TiNi2Al (Fm-3m) | PBEsol+DMFT | largest lasting moment of a d shell in the paramagnet 0.115 μB | largest instantaneous moment of a d shell 1.605 μB | mass enhancement of the quasiparticles 1.294
AuPtNb₂ (P4/mmm) | r2SCAN | calculated band gap 0.00 eV